Calculated properties

Q: What does r2SCAN meta-GGA give for an O atom (bonded to 2 Ga and 1 Zn at 1.82 to 1.95 Å) in reduced-density amorphous InGaZnO₄ (ρ = 4.75 g cm⁻³) (defect-free, quenched sample 2) (remark: such values missed their lab check; a learned potential made the glass)?
A: The ¹⁷O QCC (C_Q) is 5.32 MHz and the EFG asymmetry parameter η is 0.54.

Task: estimate the PBE0-D3(BJ)//ωB97X-D3(BJ) result for the gas-phase ion-pair formation e⁻ + GaCl2(Me-amd) → GaCl(Me-amd)⁺ + Cl⁻ + e⁻ (Me-amd: N,N'-dimethylacetamidinato) (remark: not checked against measurements).
Answer: thermochemical threshold Eth(0 K) 6.99 eV

Task: estimate the r2SCAN meta-GGA result for Ni in fcc Rh at the Σ = 11 symmetric tilt boundary, GB plane (113), rotation axis [11̄0] (most stable site, one solute atom per 0.84 nm²).
Answer: nearest Rh neighbour distance from the Ni solute 2.49 Å, Bader charge on the Ni solute atom 0.25 e, Hirshfeld-partitioned magnetic moment of solute Ni 0.83 μB and volume of the Voronoi polyhedron around the Ni solute 13.7 Å³

Task: estimate the rev-vdW-DF2//r2SCAN+rVV10 result for H2 adsorbed on a full inhibitor layer of acetic acid (bound by AcOH + OH* → C2H3O2* + H2O; 3.4 per nm²) on amorphous SiO2 with 4.1 OH per nm² (1.45 nm² cell) (remark: r2SCAN+rVV10 missed its lab check on layers' densities and losses; one patch of a glass that a learned potential made; the slab has a lower form).
Answer: molecular adsorption energy (negative if bound) -0.11 eV